An inhibitor layer of thiophene (bound by thiophene → C4H3S* + ½ H2) on clean Cu(111) (1.48 nm² periodic slab model) was studied in optB88-vdW//r²SCAN+rVV10 (remark: r2SCAN+rVV10 missed its lab check on layers' densities and losses), where its reaction energy per added molecule (from 0 to 0.7 per nm²) equals 0.07 eV, its reaction energy per added molecule (from 0.7 to 1.3 per nm²) equals -0.05 eV, its reaction energy per added molecule (from 1.3 to 2 per nm²) equals -0.12 eV, its reaction energy per added molecule (from 2 to 2.7 per nm²) equals -0.05 eV, its reaction energy per added molecule (from 2.7 to 3.4 per nm²) equals -0.06 eV and its reaction energy per added molecule (from 3.4 to 4 per nm²) equals -0.10 eV.
Within RPBE//r²SCAN+rVV10, an inhibitor layer of pinacolborane (bound by HBpin → BC6H12O2* + ½ H2) on clean Ru(0001) (1.57 nm² periodic slab model) (remark: r2SCAN+rVV10 missed its lab check on layers' densities and losses) is found to have a reaction energy per added molecule (from 0 to 0.6 per nm²) of 0.43 eV, a reaction energy per added molecule (from 0.6 to 1.3 per nm²) of 0.74 eV, a reaction energy per added molecule (from 1.3 to 1.9 per nm²) of 0.76 eV, a reaction energy per added molecule (from 1.9 to 2.5 per nm²) of 1.63 eV and a reaction energy per added molecule (from 2.5 to 3.2 per nm²) of 6.59 eV.
Within r²SCAN+rVV10 on rev-vdW-DF2 geometries, an ordered monolayer of the thiol C11H24S (R-SH → RS* + H*, R = undecyl, H* on a surface anion) on clean (001) surface of monoclinic HfO₂ (remark: not checked against measurements; a small difference, which magnifies errors; at one density or more, includes a rearrangement of the surface) is found to have a reaction energy per added molecule (on going from 2.53 to 3.79 per nm², negative if favourable) of -2.7 eV.
An inhibitor layer of methanesulfonic acid (bound by MeSO3H → CH3SO3* + ½ H2) on bare TiN(100) (1.78 nm² cell) was studied in optB88-vdW//r²SCAN+rVV10 (remark: r2SCAN+rVV10 missed its lab check on layers' densities and losses), where its reaction energy per added molecule (from 3.9 to 4.5 per nm²) equals -2.75 eV, its reaction energy per added molecule (from 4.5 to 5 per nm²) equals -2.66 eV and its reaction energy per added molecule (from 5 to 5.6 per nm²) equals -2.75 eV.